{"formula": "La₂Pt₄ZnSi₃", "sg": "#115", "xc": "DFT-r2SCAN", "magnetization M [μ_B/atom]": 0.00}
{"formula": "Ag₂ZnSnTe₃S", "sg": "#8", "xc": "HSEsol", "magnetization M [μ_B/atom]": 0.00}
{"formula": "Sc₁₁Ru₄", "sg": "#225", "xc": "DFT-r2SCAN", "magnetization M [μ_B/atom]": 0.00}
{"formula": "Na2CS3", "sg": "C2/c", "xc": "DFT-HSE06", "magnetization M [μ_B/atom]": 0.00}